Calculated properties

formula & space group & theory & highest N NQR frequency [MHz] \\
\hline
LiSr$_4$B$_3$N$_6$ & Im$\bar{3}$m & r²SCAN & 0.217 \\